bare Co(0001), surface Co atom (bonded to 9 Co, and to N of the adsorbate; 0.2 Å above the adsorbate-free surface's top heavy atom) beside reacted SiMe3(NHSiMe3) (split into C5H16NSi2 (on Co) and CH3 (on Co)), coverage 0.68 per nm² | RPBE ΔSCF on r2SCAN+rVV10 geometries (remark: its lab check passed, but had no case like this; other products may be lower; about the mean of a spin-split line) | EB(Co 2p3/2) − EB(substrate Co 2p3/2) -0.13 eV